DFT results

r2SCAN predicts that Heusler FeCo2Ga has an average DOS within approximately ±0.4 eV of the Fermi level of 0.465 states/eV per atom, a spin polarization near the Fermi level of -14.63 % and a largest atomic spin magnetic moment of 2.914 Bohr magnetons.
PBEsol gives monoclinic TaNb7As2P6 (Cm, no. 8) an average DOS within approximately ±0.4 eV of the Fermi level of 0.248 states/eV per atom.
r2SCAN predicts that tetragonal TaVPt6 (P4/mmm, no. 123) (remark: doubtful) has an average DOS within approximately ±0.4 eV of the Fermi level of 0.521 states/eV per atom and a spin polarization near the Fermi level of 61.07 %.
PBEsol predicts that a gallium dopant on a zinc site in tetragonal Sc4Zn (I4/mmm, no. 139) (1 in 5) has an average DOS within approximately ±0.4 eV of the Fermi level of 1.417 states/eV per atom.
HSE03 predicts that a neutral silver-on-gallium antisite (5-fold site) in tetragonal Sr2AgGa3Ge4 (P-4m2, no. 115) (30-atom cell) has an average DOS within approximately ±0.4 eV of the Fermi level of 0.282 states/eV per atom.
rev-vdW-DF2 predicts that orthorhombic HfW2TiO8 (Imm2, no. 44) has an average DOS within approximately ±0.4 eV of the Fermi level of 0.414 states/eV per atom.
PBEsol gives a neutral indium vacancy defect (12-fold site) in monoclinic Ca3Zn8In3 (C2/m, no. 12) (28-atom cell) an average DOS within approximately ±0.4 eV of the Fermi level of 0.460 states/eV per atom.
HSE06 predicts that a molybdenum dopant on a hafnium site (12-fold site) in tetragonal Hf5Te4 (I4/m, no. 87) (6.67% Mo) has an average DOS within approximately ±0.4 eV of the Fermi level of 0.399 states/eV per atom.
HSE06 predicts that Zr3AlN (Cmcm) has an average DOS within approximately ±0.4 eV of the Fermi level of 0.421 states/eV per atom.
HSE06 predicts that Pt substituting for Ag in Ni3AgCu2Sn2 (P-4m2) (1 in 4) (remark: doubtful: it relaxed to a cell whose proportions differ from the given one's by over 8%) has an average DOS within approximately ±0.4 eV of the Fermi level of 0.349 states/eV per atom.
PBEsol predicts that a gallium dopant on a germanium site in hexagonal Co6SiGe2 (P-62m, no. 189) (1 in 6) has an average DOS within approximately ±0.4 eV of the Fermi level of 1.267 states/eV per atom, a spin polarization near the Fermi level of -51.02 %, a total magnetic moment per cell of 15.44 Bohr magnetons and a largest atomic spin magnetic moment of 0.980 Bohr magnetons.
HSE06 gives monoclinic La2CeSn3Bi6 (C2/m, no. 12) an average DOS within approximately ±0.4 eV of the Fermi level of 0.584 states/eV per atom.
r²SCAN+SOC gives a silver dopant on a magnesium site in hexagonal Mg2Ni3As (P63/mmc, no. 194) (1 in 12) an average DOS within approximately ±0.4 eV of the Fermi level of 0.501 states/eV per atom.
PBEsol gives a neutral Ti-on-Nb antisite (next to 4 Cu, 8 Nb and 2 Ti) in TiNb2Cu (P4mm) (32-atom cell) an average DOS within approximately ±0.4 eV of the Fermi level of 1.024 states/eV per atom.
WC gives a zinc dopant on a platinum site in A15 Nb3Pt (1 in 8) an average DOS within approximately ±0.4 eV of the Fermi level of 1.029 states/eV per atom.
BEEF-vdW gives MgZrRh (Pnma) an average DOS within approximately ±0.4 eV of the Fermi level of 0.631 states/eV per atom.
rev-vdW-DF2 gives neutral hydrogen at an interstitial site in trigonal Sc7Hf2 (P-31m, no. 162) (27-atom cell) an average DOS within approximately ±0.4 eV of the Fermi level of 1.535 states/eV per atom.
MS-B86bl gives a neutral yttrium-on-calcium antisite (site 1 of 2) in monoclinic SrCa2YSe4 (P2/m, no. 10) (32-atom cell) an average DOS within approximately ±0.4 eV of the Fermi level of 0.273 states/eV per atom.
PBEsol gives a neutral aluminum vacancy defect (site 3 of 6) in trigonal Ir3RhAl6 (P3m1, no. 156) (30-atom cell) an average DOS within approximately ±0.4 eV of the Fermi level of 0.430 states/eV per atom.
PBEsol predicts that orthorhombic ScHfAg (Pnma, no. 62) has an average DOS within approximately ±0.4 eV of the Fermi level of 1.009 states/eV per atom, a G_VRH of 35.37 GPa, an E_VRH of 94.48 GPa, a ν (Hill average) of 0.336, a polycrystalline longitudinal sound velocity of 3.961 km s⁻¹ and a transverse acoustic velocity v_T in polycrystalline form of 1.971 km s⁻¹.
r²SCAN+SOC predicts that cubic Ti6ZnBi (Pm-3, no. 200) has an average DOS within approximately ±0.4 eV of the Fermi level of 1.309 states/eV per atom.
PBEsol predicts that Mg2Sc2Pd (I4/mmm) (remark: doubtful: the average over energy may be far from the value at the Fermi level itself, and can even change the other way) has an average DOS within approximately ±0.4 eV of the Fermi level of 0.826 states/eV per atom.
HSE06 predicts that TiNbO4 (Cm) (remark: doubtful: the average over energy may be far from the value at the Fermi level itself, and can even change the other way) has an average DOS within approximately ±0.4 eV of the Fermi level of 0.327 states/eV per atom.
r²SCAN+D3(BJ) predicts that a neutral tantalum-on-tellurium antisite (2-fold site) in orthorhombic TaTe5 (Cmcm, no. 63) (36-atom cell) has an average DOS within approximately ±0.4 eV of the Fermi level of 0.396 states/eV per atom.